{"formula": "Al(CH3)3Br on Al3Ta(110) with Al termination and an C precoverage of 8.6 per nm²", "case": "cell cross-section 1.4 nm^2", "xc": "rev-vdW-DF2", "remark": "the surface itself rearranges; the layer rearranges into a lower form than its reference; may include a further rebuilding of the surface", "shortest Br–Al bond length between adsorbate and surface [angstrom]": 2.56, "shortest C–Al bond length between adsorbate and surface [angstrom]": 2.04, "d_Al–Br of the adsorbed species [angstrom]": 2.49, "maximum Al-C bond length within the adsorbate [angstrom]": 2.26}